crystal, space group, theory, result
monoclinic Ag₂FeS₃, Cc, DFT-r2SCAN, enthalpy of formation -0.25 eV per atom
PtAs2, Pbca, r2SCAN+rVV10, shear modulus μ 92 GPa; elastic modulus (E) 230 GPa
betaII-CoLi₂O₄Si, -, r2SCAN+U, atomic volume 10.1 Å³ per atom
cubic Cu₁₆Zn₃Zr₅, P4̄3m, DFT-r2SCAN, crystal density 8.24 g/cm^3; formation energy ΔE_cp relative to the most competing phases 60 meV per atom; E_coh 4.10 eV per atom; electronic DOS g(E_F) 0.53 per eV per atom